| Compound | System | Functional | Remark | Shortest In-O bond distance [Å] | Longest In–O bond length [Å] | In(surface)-F(adsorbate) bond distance [Å] |
|---|---|---|---|---|---|---|
| InGaZnO4 (amorphous, bare surface) | surface In atom (bonded to 4 O, and to F of the adsorbate; 1.0 Å below the adsorbate-free surface's top heavy atom) beside intact adsorbed XeF2, coverage 0.86 per nm² | r²SCAN+rVV10 | one small patch, and a learned potential made the glass; at best metastable, as a reacted form is lower | 1.99 | 2.33 | 2.38 |